Simulation summary

r²SCAN+rVV10 gives a Si dangling bond (backed by two Si and one Ge, a centre of the Pb family) near the interface of SiO2 on Si0.5Ge0.5(001) coherently strained to Si (0.9 Å into the Si0.5Ge0.5 from interface 1, total charge 0, reaction: Si• + H2 → Si-H + H) (remark: one path at one site in one model; the same calculation in HSE06 missed its lab check) a reaction energy at infinite separation of reactants and products of 1.22 eV.
harmonic transition-state theory on RPBE//rev-vdW-DF2 gives the elementary step HCOOH* → CHOH* + O* on N(CH3)2-covered Mo(110) with 4.5 preadsorbed N(CH3)2 per nm² (1.12 nm² cell) (remark: the layer rearranges into a higher form than its reference, and a lower one may exist; the reactant is unbound in this method, so this means little) a log10(kf/s⁻¹) at 200 °C of 9.5, a log10(kf/s⁻¹) at 300 °C of 10.1 and a log10(kf/s⁻¹) at 400 °C of 10.6.
r²SCAN predicts that an O atom (bonded to 2 In and 2 Ga at 1.86 to 2.37 Å) in amorphous multicomponent oxide with In, Ga and Zn cations in a mole ratio of 3:2:1 (defect-free, quenched sample 8) (remark: such values missed their lab check; a learned potential made the glass; the sign means little, as η is near 1) has a ¹⁷O quadrupolar coupling constant C_Q of -3.09 MHz and an electric field gradient asymmetry parameter of 0.98.
BEEF-vdW on rescaled rev-vdW-DF2 geometries gives Sn in place of one Al atom in the top plane of the Al-terminated NiAl(100) surface (remark: the same calculation in rev-vdW-DF2 missed its lab check on pure metals; the clean slab may be magnetic) a ΔE_sub for host + α-Sn(s) → Sn-substituted host + Al(s) of -0.27 eV.
TASK on r²SCAN geometries gives Ge (Fd-3m) doped with 1.56 at.% substitutional V (6.8×10²⁰ cm⁻³) (periodic array of neutral dopants, at the undoped r2SCAN lattice, no spin-orbit coupling, conduction band edge taken at L) (remark: not checked against measurements) a shift of the lowest majority-spin component of the split CBM relative to the undoped CBM of -0.030 eV, a lowest majority-spin CBM sublevel spectral weight of 7 %, a doping-induced shift of the second-lowest sublevel of the split conduction band edge (majority spin) of 0.050 eV, a majority-spin spectral weight of the second-lowest split conduction-band-edge level of 69 %, a majority-spin doping-induced shift of the third-lowest split conduction band edge level of 0.362 eV and a percentage spectral weight of the third-lowest split CBM level, majority-spin channel of 12 %.
rev-vdW-DF2 gives adsorbed SiH3SiH2SiH2 on the mixed Ru/Si-terminated (110) surface of CsCl-type RuSi with a precoverage of 12.3 F atoms per nm² (0.97 nm² cell) (remark: the surface itself rearranges; the layer rearranges into a lower form than its reference; an adsorbate has partly split; an adsorbed state may be short-lived; the layer has a lower arrangement that the search missed; may include a further rebuilding of the surface) a net Bader charge of the adsorbate of 0.93 e, a work function change upon adsorption, ΔΦ of -0.71 eV and a maximum harmonic vibrational wavenumber of the adsorbate of 2198 cm^-1.
HSE06 predicts that the aluminum–lithium complex (Al_Si–Li_i) in α-quartz silicon(IV) oxide (charge -1, spin 1/2, about C1 symmetry, nucleus: O with 2 Si at 1.66 to 1.73 Å and 1 Li at 1.83 Å, 1.73 Å from the atom with the most spin) (remark: this charge is never the stable one) has a ¹⁷O HFC principal value Aii (lowest in magnitude) of -127 MHz, a principal component of A(¹⁷O) with the second-largest magnitude of -129 MHz, an oxygen-17 hyperfine interaction tensor eigenvalue farthest from zero of -218 MHz and a core correction A1c to the ¹⁷O Fermi-contact hyperfine coupling of 21.5 MHz.
r²SCAN predicts that interstitial I in NiSi (space group Pnma) (another low site, I takes a site of Si and pushes that atom out, I next to 5 Ni and 4 Si, one Si atom moved from its own site to a site of Ni, host Ni displaced off the lattice sites, 0.26 Å from the nearest ideal Si site) has a partial charge on iodine from Bader analysis of -0.06 e and a QTAIM atomic basin volume of I of 19.6 Å3.